Calculated properties

At the r²SCAN level, CuGe4Pt3Y2 in P-4m2 shows an a-axis length of 4.206 Å and a unit cell dimension c of 10.24 Å. At the r²SCAN level, Bi substituting for Te (site 1 of 2) in BaIn2Te4 in Cccm (1 in 16) shows an a-axis length of 7.250 Å, a b lattice parameter of 12.24 Å, a unit cell dimension c of 12.32 Å, a doped-site bond distance d_avg, averaged over the 2 nearest neighbours of 2.915 Å and a ΔV/V (per-atom volumes) of 0.059 %. According to r2SCAN+D3(BJ), PdPt2Te6 in P-31m has an a-axis length of 7.000 Å, a unit cell dimension c of 5.240 Å, a density ρ of 9.424 g cm⁻³, an average distance from each atom to its closest neighbor of 2.698 Å and a Te–neighbour distance averaged over the 3 closest atoms of 2.703 Å. According to r²SCAN, Hg substituting for Al (next to 6 Al and 6 Nb) in HfNb7Al2C6 in P3m1 (12.5% Hg) has an a-axis length of 3.155 Å, a unit cell dimension c of 24.50 Å, a doped-site bond distance d_avg, averaged over the 12 nearest neighbours of 3.049 Å and a ΔV/V (per-atom volumes) of 0.468 %.